Task: estimate the r²SCAN result for LuNiSn (space group #62).
Answer: Fermi-level DOS projected onto Lu 5d orbitals (per eV per Lu atom) 0.50, Fermi-level DOS projected onto Lu 4f orbitals (per eV per Lu atom) 0.002, Fermi-level DOS projected onto Ni 3d orbitals (per eV per Ni atom) 0.42, Fermi-level DOS projected onto Sn 5s orbitals (per eV per Sn atom) 0.019 and Fermi-level DOS projected onto Sn 5p orbitals (per eV per Sn atom) 0.32

Q: What does r2SCAN+rVV10 give for Fr$_{2}$PtSb (space group #38)?
A: The Fermi-level DOS projected onto Pt 5d orbitals (per eV per Pt atom) is 0.34, the Fermi-level DOS projected onto Sb 5s orbitals (per eV per Sb atom) is 0.003 and the Fermi-level DOS projected onto Sb 5p orbitals (per eV per Sb atom) is 0.57.

Task: estimate the r²SCAN result for AuCu3-type YbIn$_{3}$.
Answer: Fermi-level DOS projected onto Yb 5d orbitals (per eV per Yb atom) 0.41, Fermi-level DOS projected onto Yb 4f orbitals (per eV per Yb atom) 0.44, Fermi-level DOS projected onto In 5s orbitals (per eV per In atom) 0.038 and Fermi-level DOS projected onto In 5p orbitals (per eV per In atom) 0.20

Q: What does r²SCAN give for WNi$_{12}$Ge$_{3}$ (space group #123)?
A: The Fermi-level DOS projected onto W 5d orbitals (per eV per W atom) is 1.74, the Fermi-level DOS projected onto Ni 3d orbitals (per eV per Ni atom) is 0.51, the Fermi-level DOS projected onto Ge 4s orbitals (per eV per Ge atom) is 0.010 and the Fermi-level DOS projected onto Ge 4p orbitals (per eV per Ge atom) is 0.30.

Task: estimate the r²SCAN result for Pd$_{8}$SnBi$_{2}$ (space group #12).
Answer: Fermi-level DOS projected onto Pd 4d orbitals (per eV per Pd atom) 0.28, Fermi-level DOS projected onto Sn 5s orbitals (per eV per Sn atom) 0.13, Fermi-level DOS projected onto Sn 5p orbitals (per eV per Sn atom) 0.31, Fermi-level DOS projected onto Bi 6s orbitals (per eV per Bi atom) 0.067 and Fermi-level DOS projected onto Bi 6p orbitals (per eV per Bi atom) 0.49

Q: What does r²SCAN give for Y2FeAu (space group P4/mmm)?
A: The Fermi-level DOS projected onto Y 4d orbitals (per eV per Y atom) is 0.61, the Fermi-level DOS projected onto Fe 3d orbitals (per eV per Fe atom) is 1.26 and the Fermi-level DOS projected onto Au 5d orbitals (per eV per Au atom) is 0.054.

Q: What does r²SCAN give for VWRh$_{2}$ (space group #123)?
A: The Fermi-level DOS projected onto V 3d orbitals (per eV per V atom) is 1.20, the Fermi-level DOS projected onto W 5d orbitals (per eV per W atom) is 0.80 and the Fermi-level DOS projected onto Rh 4d orbitals (per eV per Rh atom) is 0.37.

Task: estimate the r2SCAN+rVV10 result for Y$_{2}$MgP (space group #166).
Answer: Fermi-level DOS projected onto Y 4d orbitals (per eV per Y atom) 0.93 and Fermi-level DOS projected onto P 3p orbitals (per eV per P atom) 0.044

Q: What does r2SCAN+rVV10 give for Sr$_{8}$BiSb$_{5}$ (space group #82)?
A: The Fermi-level DOS projected onto Sr 4d orbitals (per eV per Sr atom) is 0.33, the Fermi-level DOS projected onto Bi 6s orbitals (per eV per Bi atom) is 0.006, the Fermi-level DOS projected onto Bi 6p orbitals (per eV per Bi atom) is 1.91, the Fermi-level DOS projected onto Sb 5s orbitals (per eV per Sb atom) is 0.008 and the Fermi-level DOS projected onto Sb 5p orbitals (per eV per Sb atom) is 1.29.

Q: What does r²SCAN give for TaRhGa (space group #189)?
A: The Fermi-level DOS projected onto Ta 5d orbitals (per eV per Ta atom) is 0.64, the Fermi-level DOS projected onto Rh 4d orbitals (per eV per Rh atom) is 0.46, the Fermi-level DOS projected onto Ga 4s orbitals (per eV per Ga atom) is 0.012 and the Fermi-level DOS projected onto Ga 4p orbitals (per eV per Ga atom) is 0.27.

Q: What does r²SCAN give for Ba$_{2}$Au$_{3}$Zn$_{6}$ (space group #189)?
A: The Fermi-level DOS projected onto Ba 5d orbitals (per eV per Ba atom) is 0.73, the Fermi-level DOS projected onto Au 5d orbitals (per eV per Au atom) is 0.055 and the Fermi-level DOS projected onto Zn 3d orbitals (per eV per Zn atom) is 0.005.

Task: estimate the r²SCAN result for Sr$_{2}$Rh$_{3}$CuZn$_{4}$ (space group #115).
Answer: Fermi-level DOS projected onto Sr 4d orbitals (per eV per Sr atom) 0.31, Fermi-level DOS projected onto Rh 4d orbitals (per eV per Rh atom) 0.40, Fermi-level DOS projected onto Cu 3d orbitals (per eV per Cu atom) 0.047 and Fermi-level DOS projected onto Zn 3d orbitals (per eV per Zn atom) 0.012

Task: estimate the r2SCAN+rVV10 result for TlAgUSe$_{4}$ (space group #2).
Answer: Fermi-level DOS projected onto Tl 6s orbitals (per eV per Tl atom) 0.008, Fermi-level DOS projected onto Tl 6p orbitals (per eV per Tl atom) 0.008, Fermi-level DOS projected onto Ag 4d orbitals (per eV per Ag atom) 0.033, Fermi-level DOS projected onto U 6d orbitals (per eV per U atom) 0.039, Fermi-level DOS projected onto U 5f orbitals (per eV per U atom) 0.52 and Fermi-level DOS projected onto Se 4p orbitals (per eV per Se atom) 0.11

Task: estimate the r²SCAN result for SrMnAgP (space group #129).
Answer: Fermi-level DOS projected onto Sr 4d orbitals (per eV per Sr atom) 0.33, Fermi-level DOS projected onto Mn 3d orbitals (per eV per Mn atom) 0.65, Fermi-level DOS projected onto Ag 4d orbitals (per eV per Ag atom) 0.020 and Fermi-level DOS projected onto P 3p orbitals (per eV per P atom) 0.036

Task: estimate the r²SCAN result for Hf$_{2}$FeGa (space group #123).
Answer: Fermi-level DOS projected onto Hf 5d orbitals (per eV per Hf atom) 0.51, Fermi-level DOS projected onto Fe 3d orbitals (per eV per Fe atom) 0.37, Fermi-level DOS projected onto Ga 4s orbitals (per eV per Ga atom) 0.019 and Fermi-level DOS projected onto Ga 4p orbitals (per eV per Ga atom) 0.16

Task: estimate the r²SCAN result for NiZnSb2 (space group P-3m1).
Answer: Fermi-level DOS projected onto Ni 3d orbitals (per eV per Ni atom) 0.48, Fermi-level DOS projected onto Zn 3d orbitals (per eV per Zn atom) 0.008, Fermi-level DOS projected onto Sb 5s orbitals (per eV per Sb atom) 0.055 and Fermi-level DOS projected onto Sb 5p orbitals (per eV per Sb atom) 0.36

Q: What does r²SCAN give for In$_{4}$Ga$_{4}$Sn (space group #139)?
A: The Fermi-level DOS projected onto In 5s orbitals (per eV per In atom) is 0.11, the Fermi-level DOS projected onto In 5p orbitals (per eV per In atom) is 0.22, the Fermi-level DOS projected onto Ga 4s orbitals (per eV per Ga atom) is 0.094, the Fermi-level DOS projected onto Ga 4p orbitals (per eV per Ga atom) is 0.25, the Fermi-level DOS projected onto Sn 5s orbitals (per eV per Sn atom) is 0.084 and the Fermi-level DOS projected onto Sn 5p orbitals (per eV per Sn atom) is 0.34.

Q: What does r²SCAN give for YCo$_{2}$Al (space group #51)?
A: The Fermi-level DOS projected onto Y 4d orbitals (per eV per Y atom) is 0.57, the Fermi-level DOS projected onto Co 3d orbitals (per eV per Co atom) is 0.75 and the Fermi-level DOS projected onto Al 3p orbitals (per eV per Al atom) is 0.25.

Q: What does r²SCAN give for Li4CdAl3 (space group P-4m2)?
A: The Fermi-level DOS projected onto Cd 4d orbitals (per eV per Cd atom) is 0.010 and the Fermi-level DOS projected onto Al 3p orbitals (per eV per Al atom) is 0.36.

Q: What does r²SCAN give for Rh$_{2}$ZrAl (space group #139)?
A: The Fermi-level DOS projected onto Rh 4d orbitals (per eV per Rh atom) is 0.27, the Fermi-level DOS projected onto Zr 4d orbitals (per eV per Zr atom) is 0.30 and the Fermi-level DOS projected onto Al 3p orbitals (per eV per Al atom) is 0.22.

Q: What does r²SCAN give for MgCoSi (space group #129)?
A: The Fermi-level DOS projected onto Co 3d orbitals (per eV per Co atom) is 0.54 and the Fermi-level DOS projected onto Si 3p orbitals (per eV per Si atom) is 0.35.

Q: What does r²SCAN give for Mg$_{2}$Pd$_{3}$Sn (space group #166)?
A: The Fermi-level DOS projected onto Pd 4d orbitals (per eV per Pd atom) is 0.13, the Fermi-level DOS projected onto Sn 5s orbitals (per eV per Sn atom) is 0.019 and the Fermi-level DOS projected onto Sn 5p orbitals (per eV per Sn atom) is 0.35.

Task: estimate the r²SCAN result for La2CuZn (space group P4/mmm).
Answer: Fermi-level DOS projected onto La 5d orbitals (per eV per La atom) 1.59, Fermi-level DOS projected onto La 4f orbitals (per eV per La atom) 0.12, Fermi-level DOS projected onto Cu 3d orbitals (per eV per Cu atom) 0.20 and Fermi-level DOS projected onto Zn 3d orbitals (per eV per Zn atom) 0.027

Task: estimate the r²SCAN result for Ba$_{3}$PdGa$_{2}$ (space group #15).
Answer: Fermi-level DOS projected onto Ba 5d orbitals (per eV per Ba atom) 0.49, Fermi-level DOS projected onto Pd 4d orbitals (per eV per Pd atom) 0.14, Fermi-level DOS projected onto Ga 4s orbitals (per eV per Ga atom) 0.014 and Fermi-level DOS projected onto Ga 4p orbitals (per eV per Ga atom) 0.45